First-principles data

WCl2* → WCl* + Cl* on the Si-terminated tetragonal WSi2(112) surface by harmonic transition-state theory on r²SCAN+rVV10//rev-vdW-DF2 (remark: the same calculation in rev-vdW-DF2 missed its lab check on barriers) -> log10 kf(200 °C) in s⁻¹ 12.2, log10 kf(300 °C) in s⁻¹ 12.3, log10 kf(400 °C) in s⁻¹ 12.3, log10 of the reverse rate coefficient in s⁻¹ per surface site at 300 °C, for unit coverages of the reacting species 8.5
amorphous sp²-bonded BN, reaction B-N + NH3 → B-NH2 + H-N of one molecule with one B-N bond, at one 1.51 Å bond picked for a low transition state and for a low product, with the attacked B bonded to 3 N, and the leaving N to 3 B at angles of 105° and 135° to the bond by r²SCAN+rVV10 (remark: this method missed its lab check on reaction energies; the glass is a bond-switching model) -> ΔG of reaction at 25 °C, 1 bar per gas -2.18 eV, ΔG of reaction at 400 °C, 1 bar per gas -1.55 eV, ΔG of reaction at 900 °C, 1 bar per gas -0.74 eV
monoclinic ZrO2, space group P21/c, anion-doped with nitrogen (6.25% of anion sites) and containing 3.12% compensating oxygen vacancies, stress-free, Zr32O58N4 cell by r2SCAN (remark: not checked against measurements; the polar phase is strongly distorted; a more distorted form of the stress-free polar phase is lower) -> total energy difference with respect to the polar Pca2_1 polymorph -70.9 meV per formula unit
CH3Cl surface species on an Al3Ti(110) slab with aluminum termination by RPBE//rev-vdW-DF2 (remark: the same calculation in rev-vdW-DF2 missed its lab check) -> adsorption energy ΔE_ads (exothermic negative) 0.04 eV, formation energy w.r.t. CH4(g) + HCl(g) + H2(g) 0.98 eV
shorted FeCAP made of (001)-oriented Pca21 ZrO2 and Pd(111) electrodes, 8 cation planes thick, fcc Pd strained to fit the film, abrupt single-domain model, polarization counted from cubic fluorite by LDA on r²SCAN+rVV10 geometries (remark: the same calculation in HSE06 missed its lab check; the electrode is strained by up to 5.9%) -> n-type Schottky barrier with polarisation pointing away from the interface 1.97 eV, electron barrier Φe at the interface with positive bound polarization charge 2.27 eV, hole injection barrier at the electrode from which the polarization points away 1.82 eV, hole barrier Φh at the interface with positive bound polarization charge 1.52 eV
PF3 adsorbed on Al-terminated RuAl(100) by RPBE//rev-vdW-DF2 (remark: the same calculation in rev-vdW-DF2 missed its lab check on binding energies; an adsorbate has partly split; some starts fell apart, so it may be short-lived) -> Gibbs adsorption energy within the harmonic approximation at 200 °C and 10 Pa -0.10 eV, Gibbs adsorption energy within the harmonic approximation at 300 °C and 10 Pa 0.13 eV, Gibbs adsorption energy within the harmonic approximation at 400 °C and 10 Pa 0.36 eV
reaction Ru(Me-amd)2(CO)2(g) + 4 O2(g) → Ru(s) + 4 CO2(g) + 4 HCN(g) + 2 CO(g) + 7 H2(g), Me-amd: N,N'-dimethylacetamidinate by RPBE//rev-vdW-DF2 (remark: this method missed its lab check, putting depositions too far uphill) -> E_elec(products) − E_elec(reactants) -7.82 eV, reaction free energy at 200 °C with each gas at 1 bar -17.13 eV, reaction free energy at 300 °C with each gas at 1 bar -18.71 eV, reaction free energy at 400 °C with each gas at 1 bar -20.30 eV
the aqueous cleavage of the Si-O bond of Si(OH)3-OAl(OH)2(H2O) (a cluster model of a silicate of Al) by HF, 3 further explicit waters, etchant at 1 mol/L, an alternative to the lowest path found, associative path by PBE0-D3(BJ)/SMD//B3LYP-D4 (remark: this method missed its lab check; the metal has fewer neighbors than in many solids, so may react far more easily than its film; the metal may hold too few waters; forms with a further bridge, which can be much lower, were left out) -> ΔG‡(25 °C, largest rise from reactants or any earlier minimum) 73.0 kJ mol⁻¹
Hf(OMe)4 adsorbed on hydroxylated α-Al2O3(0001), with 15.3 bridging OH per nm², coverage 0.73 per nm², intact by rev-vdW-DF2//r²SCAN+rVV10 (remark: not checked against measurements; counts from the monomer, though the vapour can be largely dimers) -> adsorbate binding energy Eb (more negative = stronger binding) -1.57 eV
one iridium atom on free-standing monolayer 1H-WS2 with one tungsten vacancy by RPBE on r²SCAN+rVV10 geometries (remark: not checked against measurements; a lower path may be missing; leaving the opening costs more) -> cross-layer diffusion barrier starting at the landing site 0.26 eV
OH-terminated amorphous SiO2 (4.1 OH nm⁻²), reaction O-H* + Hf(NMe2)4 → O-Hf(NMe2)3* + HNMe2 (Hf(NMe2)4 = tetrakis(dimethylamido)hafnium) at a full inhibitor layer of butyl(dimethylamino)dimethylsilane (bound by SiMe2(nBu)(NMe2) + H* → SiC6H15* + C2H7N; 2.1 per nm²), less one molecule per cell,, 1.45 nm² cell, gas at 10 Pa by transition-state theory on r²SCAN+rVV10 (remark: not checked against measurements; from a constrained structure, not a true saddle; one patch of a glass that a learned potential made; the slab has a lower form; with estimated vibrations) -> Arrhenius parameter Ea for the rate constant from the adsorbed state at 250 °C 0.09 eV, log10 of the pre-exponential factor for the reaction from the adsorbed state in s⁻¹ at 250 °C 9.9, log10 k_fwd (k_fwd in s⁻¹, adsorbed reactant) at 250 °C 9.0, log10 of the back-reaction rate constant in s⁻¹ at 250 °C 2.6, log10 of the reaction probability at 250 °C -0.5
RuSi (Pm-3m), free-standing 1.24 nm thick (110) film, 6 atomic layers by PBEsol + non-self-consistent spin-orbit coupling on rescaled r²SCAN geometries -> DOS at EF 0.265 states/(eV atom)